Calculated properties

Formula	Case	Functional	Remark	Result
As_2O≡Ga• centre near the interface of Al2O3 on Ga-terminated GaAs(001)	0.8 Å into the GaAs from interface 1, the upper cation-terminated (001) face of GaAs against Al2O3, total charge 0, reaction: among the atoms of Ga-H + H′2, a step that breaks Al-H and H-H and forms Ga-H and H-H	RPBE	one path at one site in one model; the start was held apart, and is no minimum; not checked against measurements	E(initial) w.r.t. isolated passivated site (q = 0) + gas-phase H2 2.00 eV
threefold-coordinated Si atom with one dangling bond and three O neighbours, near the interface between SiO2 and Si(110)	4.3 Å into the amorphous SiO2 from interface 2, total charge 0, reaction: Si-H + H′2 → Si-H′ + HH′	RPBE	one path at one site in one model; the same calculation in HSE06 missed its lab check	E(initial) w.r.t. isolated passivated site (q = 0) + gas-phase H2 0.54 eV; relative energy of the transition structure (zero: neutral passivated defect alone + gaseous H2) 2.87 eV; final-state energy EFS measured from the neutral passivated site and gas-phase H2 at infinite separation 0.39 eV
dangling-bond center P2O≡In• near the interface between Al2O3 and an In-terminated InP(001) substrate	0.4 Å into the InP from interface 2, the lower cation-terminated (001) face of InP against Al2O3, total charge 0, reaction: In-H + H′2 → In-H′ + HH′	HISS	one path at one site in one model; not checked against measurements	E(initial) w.r.t. isolated passivated site (q = 0) + gas-phase H2 0.11 eV; relative energy of the transition structure (zero: neutral passivated defect alone + gaseous H2) 0.89 eV